Computed values

Q: What does r2SCAN+U give for cubic BiMn6O8(PO4) in F-43m, cubic?
A: The Mn spin moment magnitude (with SOC) is 3.73 μB and the net spin moment with SOC is 25.99 μB per formula unit.

Q: What does r2SCAN+rVV10 give for triclinic C12H20N2O2 in P-1, triclinic?
A: The splitting of the top two valence bands is 0.15 eV.

Q: What does r2SCAN+U+rVV10 give for RbTlFe2Br8 in P-1?
A: The TN is 29 K, the mean-field critical temperature is 38 K, the Curie–Weiss θ is -23 K, the spin wave (SW) bandwidth WSW is 4.6 meV, the maximum magnon velocity is 2.4 km/s and the velocity of the slowest spin waves is 1.6 km/s.

Task: estimate the DFT-r2SCAN result for monoclinic Sr6Pd2N in P21/c, monoclinic.
Answer: formation energy per atom -0.51 eV/atom

Task: estimate the DFT-r2SCAN result for rhombohedral Dy6TeO12 in R-3, rhombohedral.
Answer: average volume per atom 13.5 Å^3/atom

Task: estimate the DFT-r2SCAN result for cubic CuCoMn4S8 in F-43m, cubic.
Answer: reflectivity at 450 nm 35 %, reflectivity at 550 nm 33 %, reflectivity at 633 nm 30 % and reflectivity at 650 nm 31 %

Q: What does r2SCAN+U give for rhombohedral Zn2Fe3CrO8 in R-3m, rhombohedral?
A: The m(Fe) is 4.01 μB and the m(Cr) is -2.44 μB.

Q: What does DFT-HSE06 give for monoclinic ZnVP2O7 in P21/c, monoclinic?
A: The calculated direct gap Eg^dir is 3.37 eV.